compound	space group	system	method	remark	result
3C-SiC (F-43m) with Te on 1.56% of the Si sites (7.6×10²⁰ cm⁻³)	-	periodic array of neutral dopants, at the undoped r2SCAN lattice, no spin-orbit coupling	TASK on r2SCAN geometries	not checked against measurements	band velocity at the Fermi surface normalized to the undoped band's (corrected for the dopant array's band folding) 0.98; Fermi-surface spectral weight of the unfolded band 90 %; Te-derived fraction of the band at the Fermi level EF 12 %; pre-doping band weight on the replaced atom at EF 1.1 %
the gas-phase reaction CH3C(O)OH + cyclo[OSiH2OSiH2OSiH2OSiH2] → CH3C(O)OSiH2OSiH2OSiH2OSiH2OH	-	second reactant: a molecular model of a siloxane ring of four Si; surface modeled: silica	transition-state theory with Eckart tunneling on PW6B95-D3(BJ)//ωB97X-D3(BJ)	not checked against measurements	decadic logarithm of the reaction rate constant in cm³ per molecule per second at 100 °C in the high-pressure limit -22.6; decadic logarithm of the reaction rate constant in cm³ per molecule per second at 200 °C in the high-pressure limit -21.1; decadic logarithm of the reaction rate constant in cm³ per molecule per second at 300 °C in the high-pressure limit -20.1; decadic logarithm of the reaction rate constant in cm³ per molecule per second at 400 °C in the high-pressure limit -19.4
Al2O3 (amorphous)	-	reaction Al-O + CH3OH → Al-OCH3 + H-O of one molecule with one Al-O bond, mean from a sample of 3 typical bonds	PBE0-D3(BJ) on r2SCAN+rVV10 geometries	the same calculation in r2SCAN+rVV10 missed its lab check on reaction energies; a learned potential made the glass; the search is unsure in glasses with a metal; many such bonds gave no path; at some sites the attacked bond doesn't fully break; at some sites it includes a lasting rearrangement of the glass	overall reaction energy from the free gas molecule and guest-free glass to the product (negative if downhill) 3.09 eV
H_i in a-In-Ga-Zn-O (In:Ga:Zn = 3:1:2)	-	168-atom cell, configuration 4	DD-PBE0 + transition-state theory with r2SCAN prefactors	a learned potential made the glass; the activation energy is too high, to judge by measurements	base-10 logarithm of the defect diffusivity in cm²/s at 100 °C in the +1 charge state -17.3; base-10 logarithm of the defect diffusivity in cm²/s at 200 °C in the +1 charge state -13.9; base-10 logarithm of the defect diffusivity in cm²/s at 300 °C in the +1 charge state -11.6; base-10 logarithm of the defect diffusivity in cm²/s at 400 °C in the +1 charge state -10.1
one rhenium adatom on free-standing graphene bearing a Stone-Wales defect	-	relaxed adsorption geometry	r2SCAN+rVV10	-	Bader effective charge of Re, positive for electron loss 1.10 e; Hirshfeld magnetic moment of Re 0.74 μ_B; net spin moment 1 μ_B; closest Re–C distance 1.92 Å
pair of neutral Mg and Rb atoms in vacuum	-	lowest-energy electronic state found	scalar-relativistic r2SCAN	-	energy gap between the two lowest electronic configurations found at 2.2 Å 0.29 eV; energy gap between the two lowest electronic configurations found at 2.4 Å 0.18 eV; energy gap between the two lowest electronic configurations found at 2.6 Å 0.04 eV; energy gap between the two lowest electronic configurations found at 2.8 Å 0.11 eV; energy gap between the two lowest electronic configurations found at 3 Å 0.25 eV; energy gap between the two lowest electronic configurations found at 3.25 Å 0.42 eV
lanthanum disilicide	I41/amd, tetragonal	off-center La on the Si site	r2SCAN + dilute-defect thermodynamics	not checked against measurements	low-T effective defect formation energy, E_f^eff, for the on-stoichiometry crystal 5.88 eV
InGaZnO4 (amorphous, low density, 5.24 g/cm³)	-	metal with a share of the trapped electrons at an O vacancy (charge 0)	HSE06 on r2SCAN geometries	such values missed their lab check; a learned potential made the glass; some sites aren't minima in HSE06; some sites include a lasting rearrangement of the glass	average absolute value of e²qQ/h (C_Q) for ⁶⁷Zn at 15 such sites occupied by zinc 32.7 MHz; lowest absolute value of C_Q(⁶⁷Zn) across 15 Zn-occupied sites 6.7 MHz; highest absolute value of C_Q(⁶⁷Zn) across 15 Zn-occupied sites 48.3 MHz; 1σ width of the distribution of zinc-67 quadrupolar coupling (C_Q) magnitudes over 15 Zn sites 11.6 MHz; size of the quadrupole coupling C_Q of ⁶⁷Zn (mean over the 6 sites where it's bonded to 2 O) 42.5 MHz; size of the quadrupole coupling C_Q of ⁶⁷Zn (mean over the 8 sites where it's bonded to 3 O) 25.4 MHz